Computed values

[TASK] MgSi2C2 (#187): theoretical bandgap energy = 0.8 eV
[HSE06] CuCsTe (#194): theoretical bandgap energy = 1.5 eV
[r2SCAN] Cu3TlS2 (#12): theoretical bandgap energy = 0.6 eV
[r²SCAN+rVV10] Ga4Zn (#166): theoretical bandgap energy = 0.0 eV
[HSE06] SnGe2O6 (#162): theoretical bandgap energy = 3.5 eV
[HSE06 with spin-orbit coupling] zinc-blende GaSb (F-43m): theoretical bandgap energy = 0.6 eV; vs lab value: band gap 0.72 eV (cubic, 300 K)
[HSE06] Li6RbSbO6 (#166): theoretical bandgap energy = 5.2 eV
[r²SCAN+rVV10] Bi2SbAsO8 (P-1): theoretical bandgap energy = 3.2 eV
[HSE06] BeTaBO5 (P4/nmm): theoretical bandgap energy = 5.4 eV
[HSE06+D3] Al2AgLiSe4 (#82): theoretical bandgap energy = 3.3 eV
[r2SCAN] InTaO3 (Fd-3m): theoretical bandgap energy = 0.0 eV
[HSE06] InSiS3 (#162): theoretical bandgap energy = 2.1 eV
[r2SCAN] Ta2Al2La3Sr2LiO15 (#167): theoretical bandgap energy = 4.3 eV
[HSE06] GeSb3O6 (#4): theoretical bandgap energy = 2.6 eV
[PBEsol] LiHf2Ge2 (P4/mbm): theoretical bandgap energy = 0.0 eV
[HSE06] Y2AlTeSeBr3Cl2 (C2/c): theoretical bandgap energy = 3.5 eV